Task: estimate the DFT (r2SCAN) result for the (041) surface of Fe5CoGa2 (space group Pbam).
Answer: E_ad of O using r²SCAN -0.64 eV, E_ad of N using r²SCAN -0.29 eV and E_ads(N) − E_ads(O) (r2SCAN) 0.359 eV